First-principles data

crystal  symmetry  system  method  remark  substitutional energy [eV]
As2In3P  Pm, no. 6  tellurium-for-phosphorus substitution (site 1 of 2), 1 in 4  HSE  doubtful: it includes the strain energy of another functional's geometry  0.69
Pt2ScSn  P6_3/mmc, no. 194  gallium-for-tin substitution, 1 in 8  r²SCAN+SOC  -  -0.28
brownmillerite dicalcium aluminate  -  strontium-for-calcium substitution, 1 in 8  GGA-PBEsol  -  0.48
chalcopyrite copper gallium sulfide  -  antimony-for-copper substitution, 1 in 8  r²SCAN+rVV10  doubtful: it includes the strain energy of another functional's geometry  3.42
YPd5Si  P4/mmm  Ni substituting for Pd (12-fold site), 1 in 20  HSE  -  1.32
Ag5Pt3  R-3m, no. 166  cadmium-for-silver substitution (site 1 of 3), 1 in 20  GGA-PBEsol  -  -0.56
Yb2InGe2  P4/mbm  Cd substituting for In, 1 in 6  GGA-PBEsol  -  0.14
AgCCa2Ir  P4/mmm, no. 123  platinum-for-silver substitution, 1 in 6  GGA-PBEsol  -  -0.37
GePdS  Pca2_1, no. 29  arsenic-for-germanium substitution, 1 in 8  r²SCAN+SOC  doubtful: it includes the strain energy of another functional's geometry  0.31
As3InPd4Sr2  C222, no. 21  platinum-for-palladium substitution (site 1 of 3), 1 in 12  HSE  -  0.10
Cu2HgSiSTe3  Cm  Bi substituting for Hg, 1 in 4  BEEF-vdW  doubtful  0.42
BaNiO2  Cmcm, no. 63  indium-for-nickel substitution, 1 in 8  GGA-PBEsol  -  1.25
rhombohedral bismuth(III) selenide  -  rhenium-for-bismuth substitution, 1 in 14  rVV10  -  2.47
AsIn6P5  P-4m2, no. 115  sulfur-for-phosphorus substitution (site 2 of 3), 1 in 10  DFT-LDA  doubtful: it includes the strain energy of another functional's geometry  -0.06
Ge3Y5  P6_3/mcm, no. 193  antimony-for-germanium substitution, 1 in 12  vdW-DF3-opt2  doubtful: it includes the strain energy of another functional's geometry  -0.30
AuLaSiZn2  C2, no. 5  antimony-for-silicon substitution, 1 in 5  GGA-PBEsol  -  0.01
pyrite-type GeN2  Pa-3, no. 205  sulfur-for-germanium substitution, 1 in 8  PET-OMat-S+D3(BJ) (machine-learned potential)  -  3.99
GeN2OSi  Pc, no. 7  fluorine-for-oxygen substitution (next to 1 Ge and 1 Si), 1 in 8  SevenNet-0+D3(BJ) (machine-learned potential)  -  0.24
AuNi4Tm  F-43m, no. 216  lithium-for-gold substitution, 1 in 4  HSE  doubtful: it includes the strain energy of another functional's geometry  -8.10
Ge3Si2  I-4m2, no. 119  aluminum-for-silicon substitution (site 1 of 2), 1 in 20  HSE  doubtful: it includes the strain energy of another functional's geometry  0.63
Ge3La2Rh4Zn  C222, no. 21  arsenic-for-germanium substitution (4-fold site), 1 in 9  rev-vdW-DF2  doubtful: it includes the strain energy of another functional's geometry  -0.39
La3BiO  R-3m  S substituting for O, 1 in 9  HSE  -  2.09
GaMn  R-3m, no. 166  mercury-for-gallium substitution (site 2 of 3), 1 in 13  GGA-PBEsol  doubtful  1.20
AgTiZn6  P4/mmm, no. 123  scandium-for-titanium substitution, 1 in 4  GGA-PBEsol  -  -0.40